At the r2SCAN-D4//ωB97X-D3(BJ) level, the formation of the CO⁺/MnH⁻ ion pair in electron collisions with free MnH(CO) molecules (remark: not checked against measurements) shows a thermochemical threshold at 0 K of 14.24 eV.
According to B2GP-PLYP-D3(BJ)//ωB97X-D3(BJ), the gas-phase ion-pair formation e⁻ + Te(iPr)F → TeF⁻ + iPr⁺ + e⁻ (remark: not checked against measurements) has a thermochemical threshold at 0 K of 7.40 eV.
At the r2SCAN-D4//ωB97X-D3(BJ) level, the gas-phase DEA reaction WH2Cl + e⁻ → WH2 + Cl⁻ (remark: not checked against measurements) shows a thermochemical threshold at 0 K of 0.94 eV.
According to PBE0-D3(BJ)//ωB97X-D3(BJ), the gas-phase dissociative ionization e⁻ + GaMe2Ph → GaMePh⁺ + CH3 + 2 e⁻ (remark: not checked against measurements) has a thermochemical threshold at 0 K of 8.97 eV.
At the PBE0-D3(BJ)//ωB97X-D3(BJ) level, the gas-phase dissociative electron attachment e⁻ + AlMe2(tBu) → AlMe(tBu)⁻ + CH3 (remark: not checked against measurements) shows a thermochemical threshold at 0 K of 2.44 eV.
At the r2SCAN-D4//ωB97X-D3(BJ) level, the gas-phase dissociative ionization e⁻ + InH2(hmds) → InH(hmds) + H⁺ + 2 e⁻ (hmds: bis(trimethylsilyl)amido) (remark: not checked against measurements) shows a thermochemical threshold at 0 K of 16.42 eV.
At the B2GP-PLYP-D3(BJ)//ωB97X-D3(BJ) level, the gas-phase dissociative ionization e⁻ + Si(OMe)3(OCH2CF3) → Si(OMe)2(OCH2CF3) + OCH3⁺ (rearranged) + 2 e⁻ (remark: not checked against measurements) shows a thermochemical threshold at 0 K of 12.51 eV.
At the r2SCAN-D4//ωB97X-D3(BJ) level, the FeF2⁺ + F + 2e⁻ channel in electron ionization of gaseous FeF3 (remark: not checked against measurements) shows a thermochemical threshold at 0 K of 14.32 eV.
According to B2GP-PLYP-D3(BJ)//ωB97X-D3(BJ), the gas-phase dissociative electron attachment e⁻ + MoCl(NMe2) → MoCl + NMe2⁻ (remark: not checked against measurements) has a thermochemical threshold at 0 K of 2.68 eV.
According to ωB97M-V//ωB97X-D3(BJ), the gas-phase dissociative electron attachment e⁻ + InCl(AsH3) → In(AsH3) + Cl⁻ (remark: not checked against measurements) has a thermochemical threshold at 0 K of 0.97 eV.
According to PBE0-D3(BJ)//ωB97X-D3(BJ), the gas-phase dissociative electron attachment e⁻ + ZnMe(nBu) → Zn(nBu) + CH3⁻ (remark: not checked against measurements) has a thermochemical threshold at 0 K of 3.08 eV.
According to PBE0-D3(BJ)//ωB97X-D3(BJ), the electron-induced dipolar dissociation of gaseous WF4(OH) into WF4⁺ and OH⁻ (remark: not checked against measurements) has a thermochemical threshold at 0 K of 11.27 eV.